First-principles data

compound; system; theory; remark; ⟨ICOHP⟩ before modification (intact back bonds to F and O, surface Zn receiving 1 added F) [eV]; average ICOHP per intact back bond to F or O on the modified surface, for surface Zn coordinated by 1 added F [eV]
wurtzite ZnO(0001) slab prefluorinated with 5.6 bridge-site F/nm² and then modified by substituting 2 F for each of 1.8 O/nm²; 1.08 nm² cell; r2SCAN+rVV10; "a rebuilt layer, which a real surface needn't reach; from a provisional projection; the polar slab has an unscreened field"; -1.74; -1.71